CoCl2* decomposition to CoCl* + Cl* over Al/Co-terminated CoAl(110) with 17.6 atoms/nm² of predeposited cobalt, surface cell area 0.91 nm² by harmonic transition-state theory on rev-vdW-DF2 (remark: this method missed its lab check on clean surfaces' barriers; an adsorbed state may be short-lived; the barrier may be too high, as the path starts above the reactants' lowest state) -> log10 of the reverse rate constant in s⁻¹ at 300 °C, per site at unit coverages 8.1
Co(CH3N(CH3)CH2CHN(CH3)CH3)Cl2* dissociation to CoCl2* and CH3N(CH3)CH2CHN(CH3)CH3* on Si-terminated CoSi2(111) by harmonic transition-state theory on RPBE//rev-vdW-DF2 -> log10 of the reverse rate constant in s⁻¹ at 300 °C, per site at unit coverages 9.3
the reaction HCOOH* → HCO* + OH* on Ru(10-15) precovered with 5.9 C2H5 per nm², 1.35 nm² cell by harmonic transition-state theory on optB88-vdW//rev-vdW-DF2 (remark: the same calculation in rev-vdW-DF2 missed its lab check on clean surfaces' barriers; the layer rearranges into a higher form than its reference, and a lower one may exist; the layer rearranges into a lower form than its reference; the layer has a lower arrangement that the search missed; the barrier may be too high, as the path starts above the reactants' lowest state; the search may have missed a lower arrangement of the layer) -> log10 of the reverse rate constant in s⁻¹ at 300 °C, per site at unit coverages 0.7
the reaction Si3H8* → SiH3SiHSiH3* + H* on Si-terminated tetragonal WSi2(112) precovered with 4.8 CH3 per nm², 1.24 nm² cell by harmonic transition-state theory on rev-vdW-DF2 (remark: this method missed its lab check on clean surfaces' barriers; the layer rearranges into a higher form than its reference, and a lower one may exist; the barrier may be too high, as the path starts above the reactants' lowest state; the surface itself rearranges) -> log10 of the reverse rate constant in s⁻¹ at 300 °C, per site at unit coverages 3.0
surface reaction HF* + O* → OH* + F* on the Ir(100) surface by harmonic transition-state theory on rev-vdW-DF2 (remark: this method missed its lab check on barriers; a lower minimum than the products' lies just after the saddle; no saddle was found on the path) -> log10 of the reverse rate constant in s⁻¹ at 300 °C, per site at unit coverages 11.0
surface reaction HfF* + H* → Hf* + HF* at the Si-terminated HfSi(210) facet (axis convention b < c < a) by harmonic transition-state theory on r2SCAN+rVV10//rev-vdW-DF2 (remark: the same calculation in rev-vdW-DF2 missed its lab check on barriers) -> log10 of the reverse rate constant in s⁻¹ at 300 °C, per site at unit coverages 10.4
elementary step SiH4* → SiH3* + H* on I-covered Mo(321) with 6.3 preadsorbed I atoms per nm², surface cell area 1.11 nm² by harmonic transition-state theory on RPBE//rev-vdW-DF2 -> log10 of the reverse rate constant in s⁻¹ at 300 °C, per site at unit coverages 5.4, log10 of the reactive sticking probability at 300 °C, assuming no blocking by the layer -1.2
reaction SiH4* + F* → SiH3* + HF* on Si-terminated PtSi(011) (axes b < a < c) precovered with 5.1 F per nm², surface cell area 1.58 nm² by harmonic transition-state theory on rev-vdW-DF2 (remark: this method missed its lab check on clean surfaces' barriers; the barrier may be too high, as the path starts above the reactants' lowest state) -> log10 of the reverse rate constant in s⁻¹ at 300 °C, per site at unit coverages -0.2
reaction CO* → C* + O* on Al/Cu-terminated θ-CuAl2(101) by harmonic transition-state theory on optB88-vdW//rev-vdW-DF2 (remark: the same calculation in rev-vdW-DF2 missed its lab check on barriers; the surface itself rearranges) -> log10 of the reverse rate constant in s⁻¹ at 300 °C, per site at unit coverages -6.0
reaction Hf(CH3O)(MeCp)2(CH3)* → Hf(CH3O)(MeCp)2(CH2)* + H* on Hf/N-terminated HfN(100) by harmonic transition-state theory on RPBE//rev-vdW-DF2 -> log10 of the reverse rate constant in s⁻¹ at 300 °C, per site at unit coverages 2.7, log10 γ at 300 °C, γ = reaction probability per gas-surface collision -18.5
the reaction SiH3CH3* → CH3* + SiH3* on Si-terminated Mo3Si(110) precovered with 5.9 I per nm², 1.35 nm² cell by harmonic transition-state theory on rev-vdW-DF2 (remark: this method missed its lab check on clean surfaces' barriers; an adsorbed state may be short-lived; the layer rearranges into a higher form than its reference, and a lower one may exist) -> log10 of the reverse rate constant in s⁻¹ at 300 °C, per site at unit coverages 10.3
surface reaction SiBrCl(ads) → SiCl(ads) + Br(ads) on ScSi(010) with mixed Sc/Si termination (c < a < b) by harmonic transition-state theory on RPBE//rev-vdW-DF2 (remark: a bond is so stretched that an adsorbate may be little more than its pieces; the saddle is mainly another motion than the bond's breaking) -> log10 of the reverse rate constant in s⁻¹ at 300 °C, per site at unit coverages 1.0
reaction Rh(EtCp)(CO)2* + H* → Rh(CO)2* + EtCpH* on Rh(111), EtCpH: 1-ethylcyclopentadiene by harmonic transition-state theory on rev-vdW-DF2 (remark: this method missed its lab check on barriers; a ligand is bound by another atom than usual; the path may rise further; only an estimate, as no saddle converged) -> log10 of the reverse rate constant in s⁻¹ at 300 °C, per site at unit coverages 3.6
the reaction SiH3CH3* → SiH2CH3* + H* on Ni/Si-terminated NiSi(111) precovered with 1.9 Me-amd per nm², 1.54 nm² cell, Me-amd: N,N'-dimethylacetamidinate by harmonic transition-state theory on optB88-vdW//rev-vdW-DF2 (remark: the same calculation in rev-vdW-DF2 missed its lab check on clean surfaces' barriers; the layer rearranges into a higher form than its reference, and a lower one may exist; the search may have missed a lower arrangement of the layer) -> log10 of the reverse rate constant in s⁻¹ at 300 °C, per site at unit coverages 0.8
SiH3CH3* → CH3* + SiH3* over CsCl-type RuSi(110) terminated by Ru and Si, Si precoverage 14.4 nm⁻², surface cell area 0.97 nm² by harmonic transition-state theory on rev-vdW-DF2 (remark: this method missed its lab check on clean surfaces' barriers; the surface itself rearranges; the layer rearranges into a higher form than its reference, and a lower one may exist) -> log10 of the reverse rate constant in s⁻¹ at 300 °C, per site at unit coverages -9.2
H loss from SiH2Cl2* to give SiHCl2* and H* on the Si-terminated (10-12) facet of TaSi2 already carrying 6.5 I adatoms per nm², surface cell area 1.53 nm² by harmonic transition-state theory on r2SCAN+rVV10//rev-vdW-DF2 (remark: the same calculation in rev-vdW-DF2 missed its lab check on clean surfaces' barriers; the surface itself rearranges; the layer rearranges into a higher form than its reference, and a lower one may exist; an adsorbed state may be short-lived; the barrier may be too high, as the path starts above the reactants' lowest state; the search may have missed a lower arrangement of the layer) -> log10 of the reverse rate constant in s⁻¹ at 300 °C, per site at unit coverages -6.0